Calculated properties

With the study of a defect (r2SCAN+rVV10, against HSE06's band edges, with one trapped carrier's self-interaction removed), we obtain for Sb on Te's site in CdTe (space group Pnnm) a defect's formation energy in mid-gap, under the growth that favours it of 0.58 eV. With rev-vdW-DF2, we obtain for Sn2SeI2 (space group #166) a formation energy of -0.49 eV/atom.